Computed values

compound & space group & theory & calculated bandgap [eV] \\
\hline
Rb₂Pb₂O₃ & I2₁3 & DD-r2SCANH with spin-orbit coupling & 2.54 \\